Calculated properties

According to DFT (r2SCAN), the polar Pca2₁ phase of ZrO2 with 12.5 cat.% Ce (biaxially strained (+2%) (001) film, single Zr28Ce4O64 SQS, coherent polarization reversal, O-crossing path through Pbcm (cation planes traversed)) (remark: not checked against measurements) has a ferroelectric switching energy barrier of 156.9 meV per formula unit, an energy of the switched state referenced to the as-built state, dopants staying on the same sites of -0.2 meV per formula unit and a switched charge density along c divided by two (P_s) of 76.0 μC/cm2. According to dielectric-dependent range-separated hybrid r2SCAN, an adatom of Cl on free-standing monolayer MoS2 (2H) under 2% biaxial compression has a charge state with the lowest formation energy at midgap E_F of 0.00 e, a most positive stable charge state of 1 e and a minimum stable charge state of -1 e.